Simulation summary

PBEsol on HSE06 geometries gives the C_O–Sc_Zr center in monoclinic ZrO2 in P21/c (charge 0, spin 1/2, on the O site with 3 Zr at a mean 2.09 Å, about C1 symmetry, nucleus: Zr with 6 O at 2.11 to 2.29 Å and 1 C at 2.22 Å, 2.22 Å from the atom with the most spin) (remark: this charge is never the stable one; the isotropic part is numerically unsure by about 3 MHz; the isotropic part lacks core polarization) an isotropic ⁹¹Zr HFCC of -33.8 MHz.